formula  space group  case  theory  result
CuAlSiO4  I-4  -  HSE06  calculated direct band gap 3.264 eV
La3RuGa2Zn3  #189  -  r2SCAN+SOC  ΔHf -0.4 eV atom⁻¹
CaZnO2  #59  +1.2% biaxial strain in the (001) plane  PET-OMAD-S (machine-learned potential)  strain energy 2.760 meV atom⁻¹; mean biaxial stress (tension positive) 3.144 GPa
double perovskite LiLa2NbO6  -  -  PBEsol  ΔHf -3.1 eV atom⁻¹